Computed values

The (100) surface of Sr2Ir2Sn (space group C2/c) (9.9 Å film) was studied in PET-OMAD-S (machine-learned potential), where its surface energy equals 1.18 J/m².
Within N12, a (11-20)-oriented Ti2Ru3Sb2 surface (space group R3m, No. 160) (film thickness 4.4 Å) (remark: doubtful: it includes the strain energy of another functional's geometry) is found to have a surface energy of 1.76 J/m².
Within PET-OMat-S (machine-learned potential), a (001)-oriented LaCoGe2 surface (space group Cmcm, No. 63) (film thickness 8.4 Å) is found to have a surface energy of 1.05 J/m².
a (001)-oriented NiCuAl surface (space group Cmcm, No. 63) (film thickness 7.6 Å) was studied in HSE06 (remark: doubtful: it includes the strain energy of another functional's geometry), where its surface energy equals 1.92 J/m².
a (110)-oriented La5Ag3 surface (space group P4/mmm, No. 123) (film thickness 10.6 Å) was studied in HSE06 (remark: doubtful: it includes the strain energy of another functional's geometry), where its surface energy equals 0.73 J/m².
a (110)-oriented YScAgCu surface (space group P4mm, No. 99) (film thickness 9.5 Å) was studied in PET-OMat-S (machine-learned potential), where its surface energy equals 0.92 J/m².
a (11-20)-oriented IrB surface (space group P-6m2, No. 187) (film thickness 7.5 Å) was studied in SevenNet-0 (machine-learned potential), where its surface energy equals 1.48 J/m².
Within BEEF-vdW, a (11-20)-oriented Y4SeS2 surface (space group R-3m, No. 166) (film thickness 7.7 Å) (remark: doubtful: it includes the strain energy of another functional's geometry) is found to have a surface energy of 1.04 J/m².
Within SevenNet-l3i5 (machine-learned potential), the (001) surface of ScNiGa2 (space group Cmcm) (12.8 Å film) is found to have a surface energy of 1.23 J/m².
Within HSE12s, the (100) surface of YZn2Ga2 (space group P4/nmm) (8.1 Å film) (remark: doubtful: it includes the strain energy of another functional's geometry) is found to have a surface energy of 1.17 J/m².
a (11-20)-oriented Nb4InC2P surface (space group P-6m2, No. 187) (film thickness 8.0 Å) was studied in PBEsol, where its surface energy equals 2.66 J/m².
Within MACE-MPA-0 (machine-learned potential), a (0001)-oriented MnPt2Ni9 surface (space group P-3m1, No. 164) (film thickness 18.6 Å) is found to have a surface energy of 1.82 J/m².
Within PBEsol, the (11-20) surface of CaHg2 (space group P6/mmm) (9.8 Å film) is found to have a surface energy of 0.85 J/m².
The (10-10) surface of KRhTe2 (space group P-3m1) (17.7 Å film) was studied in PET-OMAD-S (machine-learned potential), where its surface energy equals 0.45 J/m².
Within MS-B86bl, a (100)-oriented Ta5Au surface (space group Cmmm, No. 65) (film thickness 6.9 Å) (remark: doubtful: it includes the strain energy of another functional's geometry) is found to have a surface energy of 2.73 J/m².
a (11-20)-oriented Al2BP2As surface (space group P3m1, No. 156) (film thickness 9.2 Å) was studied in r2SCAN, where its surface energy equals 0.88 J/m².
Within HSE06, a (0001)-oriented heazlewoodite-type Ni3Se2 surface (film thickness 14.2 Å) (remark: doubtful: it includes the strain energy of another functional's geometry) is found to have a surface energy of 1.30 J/m².
a (100)-oriented PbSn4S5 surface (space group I4, No. 79) (film thickness 9.1 Å) was studied in HSE06, where its surface energy equals 0.07 J/m².
The (110) surface of Ti3Fe2Ga (space group P4/mmm) (8.2 Å film) was studied in optB88-vdW (remark: doubtful: it includes the strain energy of another functional's geometry), where its surface energy equals 2.12 J/m².
a (101)-oriented Ag4Sn surface (space group I4/m, No. 87) (film thickness 7.1 Å) was studied in PBEsol, where its surface energy equals 1.01 J/m².
Within PBEsol, a (010)-oriented cation-ordered orthorhombic ZnTiN2 surface (film thickness 13.0 Å) is found to have a surface energy of 1.73 J/m².
Within AM05, a (0001)-oriented Ta2Mo3 surface (space group R-3m, No. 166) (film thickness 4.6 Å) (remark: doubtful: it includes the strain energy of another functional's geometry) is found to have a surface energy of 3.67 J/m².
a (110)-oriented RhPt5 surface (space group P4/mmm, No. 123) (film thickness 3.9 Å) was studied in PBEsol, where its surface energy equals 2.33 J/m².
a (101)-oriented LiLuF4 surface (space group I4_1/a, No. 88) (film thickness 9.2 Å) was studied in WC (remark: doubtful: it includes the strain energy of another functional's geometry), where its surface energy equals 1.09 J/m².